Calculated properties

Calculations on a surface Ru atom (bonded to H, O and 9 Ru; 1.2 Å below the adsorbate-free surface's top heavy atom) beside reacted PhSH (split into C6H5S (on O and Ru) and H (on Ru)) on O-precovered Ru(0001) (0.25 ML, hcp sites, 2×2) (at a coverage of 0.99/nm²) with r²SCAN+rVV10 (remark: other products may be lower) yield a Ru–H bond length of 1.87 Å, a Ru–O bond length of 1.94 Å, a shortest Ru-Ru bond distance of 2.54 Å and a maximum bond distance r$_{max}$(Ru–Ru) of 2.88 Å.
Calculations on a surface Ru atom (bonded to H, 6 Al and 4 Ru, and to C of the adsorbate; 0.1 Å above the adsorbate-free surface's top heavy atom; one of 2 alike) beside reacted InMe3 (split into CH3In (on Al and Ru) and 2 × CH3 (on Al and Ru)) on clean RuAl(110) (at a coverage of 1.00/nm²) with r²SCAN+rVV10 (remark: other products may be lower) yield a Ru–H bond length of 2.05 Å, a shortest Ru–Al bond length of 2.55 Å, a longest Ru–Al bond of 2.63 Å, a shortest Ru-Ru bond distance of 2.93 Å, a maximum bond distance r$_{max}$(Ru–Ru) of 3.02 Å and a length of the Ru-C bond to the adsorbed species of 2.31 Å.